Calculated properties

Crystal & Space group & Case & Functional & N_broken/N_bulk for bonds no longer than 3.28 Å in the ideal cut [%] & Fraction of undercoordinated atoms in the ideal bulk-cut structure [%] \\
\hline
Mo & Im-3m, No. 229 & freestanding [110]-oriented nanowire, 1.71 nm in diameter,, 65 atoms per repeat & DFT-r2SCAN & 17 & 52 \\